First-principles data

Formula & Case & Theory & Remark & Result \\
\hline
reaction C$_2$H$_5$* + O* → C$_2$H$_4$* + OH* on the Mo(321) surface & - & rev-vdW-DF2 & - & d$_{TS}$(C-H), breaking bond 1.58 Å; d(H–O) at the transition state for the incipient bond 1.23 Å; magnitude of the imaginary vibrational wavenumber at the saddle point, slab kept rigid 1382 cm⁻¹; q$_{Bader}$(ads) at the TS -1.40 e; change in forward activation energy on including zero-point energy -0.15 eV \\
*CH$_3$CH$_2$CH$_3$ → *CH$_3$CH$_2$CH$_2$ + *H on t-WSi$_2$(112) (tetragonal phase, Si-terminated) & - & rev-vdW-DF2 & - & d$_{TS}$(C-H), breaking bond 1.45 Å; magnitude of the imaginary vibrational wavenumber at the saddle point, slab kept rigid 1376 cm⁻¹; q$_{Bader}$(ads) at the TS -0.37 e; change in forward activation energy on including zero-point energy -0.14 eV \\
reaction CoCp(CO)2* + O* → Co(cyclo[CCHCHCHCH])(CO)2* + OH* on Co(0001) & - & rev-vdW-DF2 & - & d$_{TS}$(C-H), breaking bond 1.51 Å; d(H–O) at the transition state for the incipient bond 1.20 Å; magnitude of the imaginary vibrational wavenumber at the saddle point, slab kept rigid 1412 cm⁻¹; q$_{Bader}$(ads) at the TS -1.86 e; change in forward activation energy on including zero-point energy -0.20 eV \\
the reaction CH3NCH2* → CH3NCH* + H* on Si-terminated TiSi(210) (axes b < c < a) & - & rev-vdW-DF2 & - & d$_{TS}$(C-H), breaking bond 1.62 Å; magnitude of the imaginary vibrational wavenumber at the saddle point, slab kept rigid 1049 cm⁻¹; q$_{Bader}$(ads) at the TS -1.37 e; change in forward activation energy on including zero-point energy -0.14 eV \\
*CH$_4$ → *CH$_3$ + *H on NbSi$_2$(10$\bar{1}$2) (Si-terminated) & - & rev-vdW-DF2 & the surface itself rearranges & d$_{TS}$(C-H), breaking bond 1.60 Å; magnitude of the imaginary vibrational wavenumber at the saddle point, slab kept rigid 985 cm⁻¹; q$_{Bader}$(ads) at the TS -0.46 e; change in forward activation energy on including zero-point energy -0.12 eV \\
bond scission of adsorbed CCHCHCHCCH$_2$CH$_2$CHO that gives CCHCHCHCCH$_2$CH$_2$CO* and H* on rhodium (111) & - & rev-vdW-DF2 & - & d$_{TS}$(C-H), breaking bond 1.50 Å; magnitude of the imaginary vibrational wavenumber at the saddle point, slab kept rigid 605 cm⁻¹; q$_{Bader}$(ads) at the TS -0.85 e; change in forward activation energy on including zero-point energy -0.14 eV \\
*CHNH$_2$ → *CNH$_2$ + *H on TaSi$_2$(10$\bar{1}$2) (Si-terminated) & - & rev-vdW-DF2 & the surface itself rearranges & d$_{TS}$(C-H), breaking bond 1.61 Å; magnitude of the imaginary vibrational wavenumber at the saddle point, slab kept rigid 1091 cm⁻¹; q$_{Bader}$(ads) at the TS -1.27 e; change in forward activation energy on including zero-point energy -0.15 eV \\
the reaction CH2C(CH)CH2O* → CH2C(C)CH2O* + H* on Ru(10-15) & - & rev-vdW-DF2 & - & d$_{TS}$(C-H), breaking bond 1.44 Å; magnitude of the imaginary vibrational wavenumber at the saddle point, slab kept rigid 566 cm⁻¹; q$_{Bader}$(ads) at the TS -1.14 e; change in forward activation energy on including zero-point energy -0.11 eV \\
reaction Ru(C6H6)(chd)* → Ru(cyclo[CH2CHCHCHCHCH])(C6H6)* + H* on Ru/Si-terminated CsCl-type RuSi(110) & chd: 1,3-cyclohexadiene & rev-vdW-DF2 & - & d$_{TS}$(C-H), breaking bond 1.69 Å; magnitude of the imaginary vibrational wavenumber at the saddle point, slab kept rigid 519 cm⁻¹; q$_{Bader}$(ads) at the TS 0.42 e; change in forward activation energy on including zero-point energy -0.10 eV \\
decomposition of chemisorbed or physisorbed CHCHCHCHCH to surface-bound CHCHCHCCH and H on Co/Si-terminated CoSi(100) & - & rev-vdW-DF2 & - & d$_{TS}$(C-H), breaking bond 1.64 Å; magnitude of the imaginary vibrational wavenumber at the saddle point, slab kept rigid 792 cm⁻¹; q$_{Bader}$(ads) at the TS -1.91 e; change in forward activation energy on including zero-point energy -0.15 eV \\
reaction CH$_3$C(CH)O* + O* → CH$_3$C(C)O* + OH* on the Cu(111) surface & - & rev-vdW-DF2 & - & d$_{TS}$(C-H), breaking bond 1.43 Å; d(H–O) at the transition state for the incipient bond 1.26 Å; magnitude of the imaginary vibrational wavenumber at the saddle point, slab kept rigid 1595 cm⁻¹; q$_{Bader}$(ads) at the TS -1.49 e; change in forward activation energy on including zero-point energy -0.16 eV \\
decomposition of chemisorbed or physisorbed CH$_3$CH(CH$_2$)CH$_3$ to surface-bound CH$_3$C(CH$_2$)CH$_3$ and H on Al/Ni-terminated NiAl(110) & - & rev-vdW-DF2 & - & d$_{TS}$(C-H), breaking bond 1.66 Å; magnitude of the imaginary vibrational wavenumber at the saddle point, slab kept rigid 470 cm⁻¹; q$_{Bader}$(ads) at the TS -0.48 e; change in forward activation energy on including zero-point energy -0.15 eV \\
reaction Pt(MeCp)(CH3)3* + O* → Pt(MeCp)(CH2)(CH3)2* + OH* on Pt(111) & - & rev-vdW-DF2 & - & d$_{TS}$(C-H), breaking bond 1.33 Å; d(H–O) at the transition state for the incipient bond 1.39 Å; magnitude of the imaginary vibrational wavenumber at the saddle point, slab kept rigid 1161 cm⁻¹; q$_{Bader}$(ads) at the TS -0.21 e; change in forward activation energy on including zero-point energy -0.08 eV \\
CH$_3$CH$_2$CHCH* dissociation to CH$_3$CHCHCH* + H* on Si-terminated PtSi(011) (cell axes ordered b < a < c) & - & rev-vdW-DF2 & - & d$_{TS}$(C-H), breaking bond 1.68 Å; magnitude of the imaginary vibrational wavenumber at the saddle point, slab kept rigid 734 cm⁻¹; q$_{Bader}$(ads) at the TS -1.01 e; change in forward activation energy on including zero-point energy -0.16 eV \\
reaction Cu(hfac)(vtms)* → Cu(CF3C(O)CC(CF3)O)(vtms)* + H* on Al-terminated θ-CuAl2(001) precovered with 5.5 CH3 per nm² & 1.83 nm² cell, hfac: hexafluoroacetylacetonate, vtms: vinyltrimethylsilane, SiC5H12 & rev-vdW-DF2 & the surface itself rearranges; the layer rearranges into a higher form than its reference, and a lower one may exist & d$_{TS}$(C-H), breaking bond 1.52 Å; magnitude of the imaginary vibrational wavenumber at the saddle point, slab kept rigid 829 cm⁻¹; q$_{Bader}$(ads) at the TS -3.50 e; change in forward activation energy on including zero-point energy -0.22 eV \\
decomposition of chemisorbed or physisorbed CH$_3$N(CH$_2$)CH$_2$CHN(C)CH$_3$ to surface-bound CH$_3$N(C)CHCH$_2$N(CH$_2$)CH$_2$ and H on Al/Co-terminated CoAl(110) & - & rev-vdW-DF2 & - & d$_{TS}$(C-H), breaking bond 1.52 Å; magnitude of the imaginary vibrational wavenumber at the saddle point, slab kept rigid 828 cm⁻¹; q$_{Bader}$(ads) at the TS -1.59 e; change in forward activation energy on including zero-point energy -0.17 eV \\
*HCHO → *HCO + *H on Al$_3$Ta(110) (Al-terminated) & - & rev-vdW-DF2 & - & d$_{TS}$(C-H), breaking bond 1.85 Å; magnitude of the imaginary vibrational wavenumber at the saddle point, slab kept rigid 163 cm⁻¹; q$_{Bader}$(ads) at the TS -1.49 e; change in forward activation energy on including zero-point energy -0.18 eV \\
formation of CHNH$_2$* and H* from adsorbed CH$_2$NH$_2$ on (010)-oriented ScSi with Sc/Si surface termination (Miller indices for c < a < b) & - & rev-vdW-DF2 & - & d$_{TS}$(C-H), breaking bond 1.93 Å; magnitude of the imaginary vibrational wavenumber at the saddle point, slab kept rigid 847 cm⁻¹; q$_{Bader}$(ads) at the TS -1.02 e; change in forward activation energy on including zero-point energy -0.22 eV \\
reaction Ir(acac)* + O* → Ir(CH3C(O)CC(CH3)O)* + OH* on Ir(111) & acac: acetylacetonate & rev-vdW-DF2 & - & d$_{TS}$(C-H), breaking bond 1.37 Å; d(H–O) at the transition state for the incipient bond 1.25 Å; magnitude of the imaginary vibrational wavenumber at the saddle point, slab kept rigid 1233 cm⁻¹; q$_{Bader}$(ads) at the TS -0.88 e; change in forward activation energy on including zero-point energy -0.14 eV \\
decomposition of chemisorbed or physisorbed CH$_3$C(CH$_2$)OH to surface-bound CH$_3$C(CH)OH and H on Co/Si-terminated CoSi$_2$(110) & - & rev-vdW-DF2 & - & d$_{TS}$(C-H), breaking bond 1.59 Å; magnitude of the imaginary vibrational wavenumber at the saddle point, slab kept rigid 745 cm⁻¹; q$_{Bader}$(ads) at the TS -0.35 e; change in forward activation energy on including zero-point energy -0.13 eV \\
reaction Ni(Cp)* → Ni(cyclo[CCHCHCHCH])* + H* on Ni/Si-terminated NiSi(111) & - & rev-vdW-DF2 & a much lower path may exist & d$_{TS}$(C-H), breaking bond 1.36 Å; magnitude of the imaginary vibrational wavenumber at the saddle point, slab kept rigid 687 cm⁻¹; q$_{Bader}$(ads) at the TS -1.63 e; change in forward activation energy on including zero-point energy -0.23 eV \\
reaction Ni(dmap)2* → Ni(CH3N(CH3)CHCH(CH3)O)(dmap)* + H* on Si-terminated NiSi2(111) & dmap: 1-dimethylamino-2-propoxide & rev-vdW-DF2 & - & d$_{TS}$(C-H), breaking bond 2.17 Å; magnitude of the imaginary vibrational wavenumber at the saddle point, slab kept rigid 193 cm⁻¹; q$_{Bader}$(ads) at the TS -0.78 e; change in forward activation energy on including zero-point energy -0.22 eV \\
CH$_3$CHCH$_2$* dissociation to CH$_3$CHCH* + H* on Si-terminated IrSi(011) (cell axes ordered b < a < c) & - & rev-vdW-DF2 & - & d$_{TS}$(C-H), breaking bond 1.69 Å; magnitude of the imaginary vibrational wavenumber at the saddle point, slab kept rigid 710 cm⁻¹; q$_{Bader}$(ads) at the TS -0.74 e; change in forward activation energy on including zero-point energy -0.13 eV \\
the reaction CHCHCHCHC* + O* → CHCCHCHC* + OH* on Ni(111) & - & rev-vdW-DF2 & a much lower path may exist & d$_{TS}$(C-H), breaking bond 1.33 Å; d(H–O) at the transition state for the incipient bond 1.38 Å; magnitude of the imaginary vibrational wavenumber at the saddle point, slab kept rigid 1167 cm⁻¹; q$_{Bader}$(ads) at the TS -1.49 e; change in forward activation energy on including zero-point energy -0.18 eV \\
CH$_3$CNHCH$_3$* -> CH$_3$CNHCH$_2$* + H* on δ-Ni$_2$Si(100) with Ni termination, in the b < a < c setting & - & rev-vdW-DF2 & - & d$_{TS}$(C-H), breaking bond 1.65 Å; magnitude of the imaginary vibrational wavenumber at the saddle point, slab kept rigid 841 cm⁻¹; q$_{Bader}$(ads) at the TS -0.09 e; change in forward activation energy on including zero-point energy -0.14 eV \\
CH$_3$CHCH$_2$* ⟶ CH$_2$CHCH$_2$* + H* at the Si-terminated (011) facet of RhSi (MnP structure type, lattice constants b < a < c) & - & rev-vdW-DF2 & - & d$_{TS}$(C-H), breaking bond 1.47 Å; magnitude of the imaginary vibrational wavenumber at the saddle point, slab kept rigid 635 cm⁻¹; q$_{Bader}$(ads) at the TS -0.35 e; change in forward activation energy on including zero-point energy -0.17 eV \\
the reaction Ir(CH3CH(CH2)CH3)(CO)3* → Ir(CH3C(CH2)CH3)(CO)3* + H* on Al/Ir-terminated IrAl(110) & - & rev-vdW-DF2 & further bonds break past the saddle & d$_{TS}$(C-H), breaking bond 1.55 Å; magnitude of the imaginary vibrational wavenumber at the saddle point, slab kept rigid 621 cm⁻¹; q$_{Bader}$(ads) at the TS -1.10 e; change in forward activation energy on including zero-point energy -0.16 eV \\
decomposition of adsorbed CH$_3$CHCH$_2$ to adsorbed CH$_3$CHCH and adsorbed H on the silicon-terminated (10$\bar{1}$1) face of hexagonal MoSi$_2$ & - & rev-vdW-DF2 & - & d$_{TS}$(C-H), breaking bond 1.61 Å; magnitude of the imaginary vibrational wavenumber at the saddle point, slab kept rigid 1038 cm⁻¹; q$_{Bader}$(ads) at the TS -1.48 e; change in forward activation energy on including zero-point energy -0.16 eV \\